Experiment gives ZnSe (F-43m) an electronic permittivity of 6 and a refractive index of 2.44 (at 2300 nm). Within DFT-HSE06, ZnSe [R3m] is found to have an electronic permittivity of 5.97, a refractive index of 2.44, a birefringence of 0.017, a reflectance below the gap of 0.176 and an electronic polarisability of 6.77 Å³ per formula unit. Within DFT-HSE06, SnZrSi$_{2}$O$_{7}$ [No. 5] is found to have an electronic permittivity of 3.72, a refractive index of 1.93, a birefringence of 0.121, a reflectance below the gap of 0.101 and an electronic polarisability of 16.0 Å³ per formula unit.